compound	case	method	remark	Ru 3d5/2 core-electron binding energy (CEBE) from EF on a scale anchored to one measured line [eV]	Ru 3d5/2 BE shift from the substrate signal [eV]	Ru 3d5/2 initial-state shift vs. the substrate line [eV]	final-state contribution to the Ru 3d5/2 core-level shift relative to the substrate peak [eV]
uncovered (0001) face of ruthenium	surface Ru atom (bonded to 9 Ru, and to Al of the adsorbate; level with the adsorbate-free surface's top heavy atom; one of 2 alike) beside reacted AlMeCl2 (split into CH3AlCl (on Ru) and Cl (on Ru)), coverage 0.99 per nm²	r²SCAN ΔSCF on r²SCAN+rVV10 geometries	its lab check passed, but had no case like this; other products may be lower	279.46	-0.53	-0.48	-0.05